Computed values

tetragonal La$_5$PtSe$_4$ (space group I4/mmm) was studied in r2SCAN+rVV10, where its energy width ΔE of the hyperbolic window equals 0.00 eV and its mean ε2 over 800–2500 nm (interband only, no Drude term) equals 19.
Within r2SCAN, monoclinic CaNiGe (space group C2/m) is found to have an energy width ΔE of the hyperbolic window of 0.00 eV and a mean ε2 over 800–2500 nm (interband only, no Drude term) of 27.
Within r2SCAN, orthorhombic BaNi$_2$Al (space group Pmmn) is found to have an energy width ΔE of the hyperbolic window of 0.00 eV and a mean ε2 over 800–2500 nm (interband only, no Drude term) of 26.
orthorhombic IrZnIn (space group Pmmm) was studied in r2SCAN, where its energy width ΔE of the hyperbolic window equals 0.00 eV and its mean ε2 over 800–2500 nm (interband only, no Drude term) equals 2.9.